Calculated properties

## SrAl2Si2 (space group P-3m1, no. 164), Al-site Ge, substitution level 1/12
PBEsol results
a: 4.191 angstrom
c lattice constant: 7.279 angstrom
average distance from the impurity site to the 4 nearest atoms: 2.511 angstrom
change in average atomic volume: -0.084 %

## MgZn2O3 (space group Cm)
PBEsol results
a: 16.74 angstrom
b-axis length: 3.235 angstrom
c lattice constant: 5.565 angstrom
ρ: 4.743 g/cm3
average distance from each atom to its closest neighbor: 1.969 angstrom
β angle of the conventional unit cell: 109.3 degrees

## BaSnPCl (space group R3m, no. 160)
rev-vdW-DF2 results
a: 4.299 angstrom
c lattice constant: 23.62 angstrom
ρ: 4.249 g/cm3
average distance from each atom to its closest neighbor: 2.943 angstrom
mean layer spacing: 7.873 angstrom

## Al2Cu (space group P-3m1)
r²SCAN results
a: 2.825 angstrom
c lattice constant: 6.192 angstrom